C5H10Cl2CuN4 (P-1, triclinic)
functional: r²SCAN+rVV10
compression modulus: 14 GPa

Cu2HgS2Se2Sn (C2, monoclinic)
functional: DFT-r2SCAN
compression modulus: 65 GPa